WMo2ReS8, sheet, -2% uniaxial strain along a shortest lattice vector by r²SCAN → transverse strain in the plane 0.710 %